First-principles data

| crystal | case | method | remark | l = 0 component of the spin population in the atom's PAW augmentation sphere [electrons] | p-projected spin density integrated over the atomic PAW sphere [electrons] |
|---|---|---|---|---|---|
| InGaZnO4 in the amorphous phase | O atom (neighbours Ga at 1.85 Å (which has 3 O), Zn at 1.93 Å (4 O), In at 2.09 Å (6 O); 3.51 Å from the defect) at an O vacancy (charge +1; the missing O was bonded to 1 In, 1 Ga and 1 Zn; nearest metals Zn at 1.9 Å, Ga at 2.0 Å, In at 2.6 Å, Ga at 2.6 Å and In at 2.9 Å) | LAK on r²SCAN geometries | a learned potential made the glass; it may ionize in a larger cell; this form is never the stable one in HSE06 | 0.003 | 0.055 |